Calculated properties

When interstitial O in bixbyite In2O3 (space group Ia-3) (charge -2, C3 symmetry) is calculated with r2SCAN, the mean distance from O to 4 In neighbours (for the defect's O, 80-site cell, one k-point) is 2.154 Å and the net spin moment is 0 μB.